DFT results

1. Al4 Co1 Cu1 (P3m1, #156), neutral missing aluminum atom (next to 12 Al), 24-atom cell: r²SCAN mean outward NN displacement Δr around the defect -0.021 Å, maximum displacement of a host atom from its unrelaxed position 0.056 Å
2. Cu2 Sc2 Si3 (P21/m, #11), neutral missing silicon atom (6-fold site), 28-atom cell: r²SCAN mean outward NN displacement Δr around the defect -0.041 Å, maximum displacement of a host atom from its unrelaxed position 0.064 Å
3. TiRh5As (P4/mmm), neutral As vacancy, 28-atom cell: r²SCAN mean outward NN displacement Δr around the defect -0.071 Å, maximum displacement of a host atom from its unrelaxed position 0.073 Å
4. Au1 In3 S8 Sn2 (R3m, #160), neutral missing indium atom, 28-atom cell: r²SCAN mean outward NN displacement Δr around the defect -0.035 Å, maximum displacement of a host atom from its unrelaxed position 1.029 Å